Calculated properties

Q: What does LDA give for ZnSn<sub>2</sub>PbSe<sub>4</sub> (space group P4mm, #99) (remark: doubtful: it includes the strain energy of another functional's geometry)?
A: The E<sub>form</sub> is -0.4 eV/atom.

Q: What does PET-OMat-S (machine-learned potential) give for CdS (space group Cmcm, #63) (remark: doubtful: it includes the strain energy of another functional's geometry)?
A: The E<sub>form</sub> is -0.4 eV/atom.
When CdS (P63mc) is measured, the formation enthalpy is -162 kJ/mol (298 K).

Task: estimate the LAK result for In<sub>3</sub>BP<sub>4</sub> (space group Amm2, #38) (remark: doubtful: it includes the strain energy of another functional's geometry).
Answer: E<sub>form</sub> -0.1 eV/atom

Q: What does mBEEF give for ZnGeSe (space group P3m1) (remark: doubtful: it includes the strain energy of another functional's geometry)?
A: The E<sub>form</sub> is 0.1 eV/atom.

Q: What does LDA give for C6H12N2O8 (space group P-1) (remark: doubtful: it includes the strain energy of another functional's geometry)?
A: The E<sub>form</sub> is -1.0 eV/atom.

Task: estimate the TM result for Bi<sub>2</sub>ZnHf<sub>6</sub> (space group P-62m, #189) (remark: doubtful: it includes the strain energy of another functional's geometry).
Answer: E<sub>form</sub> -0.3 eV/atom

Task: estimate the TM result for Hf<sub>3</sub>SSe<sub>3</sub>Te<sub>2</sub> (space group P3m1, #156) (remark: doubtful: it includes the strain energy of another functional's geometry).
Answer: E<sub>form</sub> -1.2 eV/atom

Q: What does PBEsol give for Al7P4Sb3 (space group R3m)?
A: The E<sub>form</sub> is -0.3 eV/atom.

Task: estimate the PBEsol result for Rh5MgAl4 (space group P4/mmm).
Answer: E<sub>form</sub> -1.0 eV/atom

Task: estimate the r2SCAN result for In<sub>4</sub>Pd<sub>2</sub>CaSrSi<sub>2</sub> (space group C2, #5).
Answer: E<sub>form</sub> -0.5 eV/atom

Q: What does MS-B86bl give for Sn<sub>2</sub>TaZrTe<sub>8</sub> (space group P2/m, #10) (remark: doubtful: it includes the strain energy of another functional's geometry)?
A: The E<sub>form</sub> is -0.3 eV/atom.

Task: estimate the r2SCAN result for Ni<sub>2</sub>La<sub>3</sub>Ge<sub>2</sub> (space group Immm, #71).
Answer: E<sub>form</sub> -0.7 eV/atom

Task: estimate the PBEsol result for Al<sub>2</sub>NbZr<sub>3</sub>C<sub>2</sub> (space group P-3m1, #164).
Answer: E<sub>form</sub> -0.7 eV/atom

Q: What does r2SCAN give for NaSbS2 (space group P4/mmm)?
A: The E<sub>form</sub> is -0.7 eV/atom.

Q: What does PET-OMat-S+D3(BJ) (machine-learned potential) give for ScGa<sub>2</sub>B<sub>3</sub>N<sub>6</sub> (space group P-62m, #189) (remark: doubtful: it relaxed to a cell whose proportions differ from the given one's by over 8%)?
A: The E<sub>form</sub> is 0.1 eV/atom.

Task: estimate the SevenNet-0 (machine-learned potential) result for Cu<sub>3</sub>Ni<sub>5</sub> (space group R-3m, #166).
Answer: E<sub>form</sub> 0.0 eV/atom

Task: estimate the r2SCAN result for CrMgF<sub>6</sub> (space group R-3, #148) (remark: doubtful: it includes the strain energy of another functional's geometry).
Answer: E<sub>form</sub> -3.1 eV/atom

Q: What does HSE06 give for FePt12In3 (space group P4/mmm) (remark: doubtful: it includes the strain energy of another functional's geometry)?
A: The E<sub>form</sub> is -0.5 eV/atom.

Task: estimate the HSE06 result for Ni<sub>3</sub>Pt<sub>3</sub>Fe<sub>2</sub> (space group Cm, #8).
Answer: E<sub>form</sub> -0.2 eV/atom

Task: estimate the r2SCAN result for Pt<sub>3</sub>ZrGe<sub>2</sub>Si<sub>2</sub> (space group Pm, #6).
Answer: E<sub>form</sub> -0.5 eV/atom

Q: What does r2SCAN give for Nb2GeSe2 (space group R-3m) (remark: doubtful: it includes the strain energy of another functional's geometry)?
A: The E<sub>form</sub> is -0.6 eV/atom.

Q: What does SCAN+rVV10 give for Ca<sub>3</sub>Sc<sub>3</sub>Si<sub>2</sub>TaO<sub>14</sub> (space group P321, #150) (remark: doubtful: it includes the strain energy of another functional's geometry)?
A: The E<sub>form</sub> is -3.5 eV/atom.

Task: estimate the PBEsol result for CaSr<sub>2</sub>NAs (space group P4/mmm, #123).
Answer: E<sub>form</sub> -1.0 eV/atom

Task: estimate the PBEsol result for Sn<sub>2</sub>Zn<sub>2</sub>Sr (space group P2<sub>1</sub>/m, #11).
Answer: E<sub>form</sub> -0.4 eV/atom